Crystal  Space group  Case  Method  Remark  Result
CuC₂NH₂Br  #2  holes  HSE06 + SOC  -  S (900 K, doping 1e+18 cm⁻³) 741 μV/K; S (900 K, doping 1e+19 cm⁻³) 542 μV/K; S (900 K, doping 1e+20 cm⁻³) 343 μV/K; S (900 K, doping 1e+21 cm⁻³) 141 μV/K
Hf2CuGe4  Cmcm  holes  r2SCAN + SOC  The undoped crystal's own electrons and holes change the coefficient by 10 μV/K or more up to 10²¹ per cm³ at 300 K, up to 10²¹ at 600 K and up to 10²¹ at 900 K, and the second set's often at heavier doping and lower temperature too. Those values hang on the overlap, and on giving electrons and holes the same relaxation time  S (900 K, doping 1e+18 cm⁻³) 12 μV/K; S (900 K, doping 1e+19 cm⁻³) 12 μV/K; S (900 K, doping 1e+21 cm⁻³) 9 μV/K
CaCl2-type calcium bromide  -  electrons  HSE06 + SOC  -  S (900 K, doping 1e+18 cm⁻³) -666 μV/K; S (900 K, doping 1e+19 cm⁻³) -468 μV/K; S (900 K, doping 1e+20 cm⁻³) -278 μV/K; S (900 K, doping 1e+21 cm⁻³) -134 μV/K
6H-ZnS  P63mc  holes  r2SCAN + SOC  -  S (900 K, doping 1e+21 cm⁻³) 155 μV/K
Ca₃LaP₂N  #71  holes  HSE06 + SOC  -  S (900 K, doping 1e+18 cm⁻³) 666 μV/K; S (900 K, doping 1e+19 cm⁻³) 468 μV/K; S (900 K, doping 1e+20 cm⁻³) 275 μV/K; S (900 K, doping 1e+21 cm⁻³) 110 μV/K
Re4Si7  Cm  holes  r2SCAN + SOC  The undoped crystal's own electrons and holes change the coefficient by 10 μV/K or more up to 10¹⁹ per cm³ at 300 K, up to 10²⁰ at 600 K and up to 10²⁰ at 900 K, and the second set's often at heavier doping and lower temperature too. Those values, of which some even have their sign reversed, hang on the overlap, and on giving electrons and holes the same relaxation time. HSE06 gives these bands a gap of 0.25 eV  S (900 K, doping 1e+19 cm⁻³) -7 μV/K
14H-SiC  P3m1  holes  HSE06 + SOC  -  S (900 K, doping 1e+20 cm⁻³) 351 μV/K; S (900 K, doping 1e+21 cm⁻³) 168 μV/K
YAl₃C₃  #194  holes  HSE06 + SOC  -  S (900 K, doping 1e+18 cm⁻³) 23 μV/K
zirconium diselenide (ZrSe₂)  #186  electrons  r2SCAN + SOC  The undoped crystal's own electrons and holes change the coefficient by 10 μV/K or more up to 10¹⁸ per cm³ at 600 K and up to 10¹⁹ at 900 K, and the second set's often at heavier doping and lower temperature too. Those values hang on the gap, and on giving electrons and holes the same relaxation time. r2SCAN usually makes a gap too narrow. HSE06 gives these bands a gap of 0.92 eV  S (900 K, doping 1e+18 cm⁻³) -49 μV/K
TlH5P2O8  C2/c  holes  HSE06 + SOC  -  S (900 K, doping 1e+18 cm⁻³) 795 μV/K; S (900 K, doping 1e+19 cm⁻³) 596 μV/K; S (900 K, doping 1e+20 cm⁻³) 399 μV/K; S (900 K, doping 1e+21 cm⁻³) 205 μV/K
Al(OH)₂Cl·2H₂O  #15  holes  HSE06 + SOC  The holes are so heavy that they may hop rather than move in bands, which the calculation assumes  S (900 K, doping 1e+18 cm⁻³) 911 μV/K; S (900 K, doping 1e+19 cm⁻³) 712 μV/K; S (900 K, doping 1e+20 cm⁻³) 514 μV/K; S (900 K, doping 1e+21 cm⁻³) 316 μV/K
Ru₄Al₃B₂  #123  electrons  HSE06 + SOC  -  S (900 K, doping 1e+18 cm⁻³) 3 μV/K; S (900 K, doping 1e+19 cm⁻³) 3 μV/K; S (900 K, doping 1e+20 cm⁻³) 3 μV/K; S (900 K, doping 1e+21 cm⁻³) 3 μV/K
Ge₃Te₂Se  #164  electrons  r2SCAN + SOC  The undoped crystal's own electrons and holes change the coefficient by 10 μV/K or more up to 10¹⁸ per cm³ at 300 K, up to 10¹⁹ at 600 K and up to 10²⁰ at 900 K, and the second set's often at heavier doping and lower temperature too. Those values, of which some even have their sign reversed, hang on the gap, and on giving electrons and holes the same relaxation time. r2SCAN usually makes a gap too narrow. HSE06 gives these bands a gap of 0.29 eV  S (900 K, doping 1e+19 cm⁻³) -16 μV/K
K₃Cu₃As₂  #166  holes  HSE06 + SOC  -  S (900 K, doping 1e+18 cm⁻³) 790 μV/K; S (900 K, doping 1e+19 cm⁻³) 592 μV/K; S (900 K, doping 1e+20 cm⁻³) 394 μV/K; S (900 K, doping 1e+21 cm⁻³) 199 μV/K
LaTeCl  #129  holes  HSE06 + SOC  -  S (900 K, doping 1e+18 cm⁻³) 534 μV/K; S (900 K, doping 1e+19 cm⁻³) 431 μV/K; S (900 K, doping 1e+20 cm⁻³) 241 μV/K; S (900 K, doping 1e+21 cm⁻³) 83 μV/K
cesium hydroxide (CsOH)  #62  electrons  HSE06 + SOC  -  S (900 K, doping 1e+18 cm⁻³) -566 μV/K; S (900 K, doping 1e+19 cm⁻³) -372 μV/K; S (900 K, doping 1e+20 cm⁻³) -206 μV/K; S (900 K, doping 1e+21 cm⁻³) -90 μV/K